Computed values

- wolframite-type MoMgO4 [P2/c]: r2SCAN+rVV10 shortest distance from Mo to another atom 1.776 Å